Si30C10O55H30 supercell representing OSG (SiCOH) with 1 terminal methyl per 3 Si, reaction Si-O + HBr → Si-Br + H-O of one molecule with one Si-O bond, lowest found in a search over such bonds / PBE0-D3(BJ) on r2SCAN+rVV10 geometries (remark: the same calculation in r2SCAN+rVV10 missed its lab check on reaction energies; the glass is a bond-switching model) / overall reaction energy from the free gas molecule and guest-free glass to the product (negative if downhill): -0.44 eV
rock-salt MgO, Li_Mg–Ti_Mg center, charge 0, spin 1/2, about Cs symmetry, nucleus: Ti with 6 O at 1.97 to 2.13 Å, part of the defect and with the most spin / r2SCAN on HSE06 geometries / ∫(ρ↑ − ρ↓) dV over the atom's Voronoi cell: 0.882 electrons
subsurface interstitial N under the Si-terminated C49-TiSi2(021) surface, axes a < c < b, the most weakly bound atom of an adsorbed layer of 4.9 N atoms/nm² (4 per cell), with the others left on the surface, most stable site up to 2.37 Å deep / BEEF-vdW on rescaled rev-vdW-DF2 geometries (remark: the same calculation in rev-vdW-DF2 missed its lab check on pure metals; the real surface would probably be partly covered by its own adatoms) / relative energy (on-surface nitrogen taken as zero): 0.79 eV
HfO2(-111) (monoclinic, hydroxylated, 2.3 terminal OH nm⁻² + 2.3 bridging OH nm⁻²), surface O atom (bonded to 3 Hf, and to V of the adsorbate; 1.3 Å below the adsorbate-free surface's top heavy atom) beside the adsorbed product of the step O-H* + VOCl3 → O-VOCl2* + HCl, coverage 0.76 per nm² / r2SCAN+rVV10 (remark: the product may have lower forms) / shortest O–Hf bond length: 2.19 angstrom / maximum bond distance r_max(O–Hf): 2.30 angstrom / substrate–adsorbate bond distance d(O–V): 1.99 angstrom
the reaction Mo(N(CH3)2)4(g) + 5 NH3(g) → MoN(s) + 8 HCN(g) + 31/2 H2(g) / r2SCAN+rVV10//rev-vdW-DF2 (remark: this method missed its lab check, putting depositions too far uphill) / electronic contribution to the reaction energy: 18.27 eV / free energy change of the reaction at 200 °C, 1 bar of each gas: 3.62 eV / free energy change of the reaction at 300 °C, 1 bar of each gas: 1.31 eV / free energy change of the reaction at 400 °C, 1 bar of each gas: -1.02 eV
CH2CCH* + O* → CHCCH* + OH* step on the (100) surface of Ir / r2SCAN+rVV10//rev-vdW-DF2 (remark: the same calculation in rev-vdW-DF2 missed its lab check) / transition-state energy relative to the separately adsorbed reactants: 0.98 eV
tetragonal Ta4N5 (I4/m, No. 87), boron diffusing interstitially / PBEsol on rescaled r2SCAN geometries (remark: not checked against measurements; the barrier for three-dimensional diffusion is at rougher settings; one hop wasn't confirmed by a DFT saddle, so a barrier may be higher; a lower path may have been missed) / 3D migration energy barrier E_m without zero-point correction: 3.69 eV / E_m for 3D diffusion (incl. r2SCAN ZPE): 3.65 eV
decomposition of SiH3Cl* to SiH2Cl* + H* over silicon-terminated tetragonal WSi2(112) with preadsorbed oxygen (12.9 atoms/nm²), 1.24 nm² cell / harmonic transition-state theory on RPBE//rev-vdW-DF2 (remark: the surface itself rearranges; may include a further rebuilding of the surface) / lg(k_rev/s⁻¹) at 300 °C, site-normalised, unit coverages: 0.2 / log10 of the reactive sticking probability at 300 °C, assuming no blocking by the layer: -18.2
bare α-Al2O3(0001), reaction SiH2(NHtBu)2 → SiH2(NHtBu)* + NHtBu* (dissociative adsorption), 1.37 nm² cell / rev-vdW-DF2//r2SCAN+rVV10 (remark: r2SCAN+rVV10 missed its lab check on barriers) / activation energy from the adsorbed state: 0.65 eV / transition-state energy relative to the separated reactants: -2.34 eV
pristine GaAs (110) facet, O atom (bonded to 3 Ga of the surface) of reacted N2O (split into N2 (with no bond to the surface) and O (on Ga)), coverage 0.74 per nm² / HSE06 ΔSCF on r2SCAN+rVV10 geometries (remark: its lab check passed, but had no case like this; other products may be lower) / binding energy E_b of the oxygen 1s level with respect to the vacuum level of the surface without adsorbates (calibrated to one measured line): 535.01 eV
Ge (Fd-3m, No. 227), ordered alloy with Sn substituting for 1 of 8 Ge atoms, neutral Ge7Sn cell of symmetry P-43m / r2SCAN (remark: good to about 1 Å³) / (V_alloy − V_host) per Sn atom: 11.6 Å³
4H-SiC (P6_3mc, No. 186), Al_Si–Sc_Si center, 4H polytype, charge -1, spin 1/2, on the hexagonal site of Si and the quasi-cubic site of Si, about Cs symmetry / PBEsol on HSE06 geometries / total aluminum spin population: 0.01 electrons / total carbon spin population: 0.84 electrons / total scandium spin population: 0.10 electrons / total silicon spin population: 0.06 electrons